First-principles data

Q: What does DFT-r2SCAN give for Sr2ZnWO6 (C2/m)?
A: The optical dielectric constant calculated with r2SCAN is 4.38.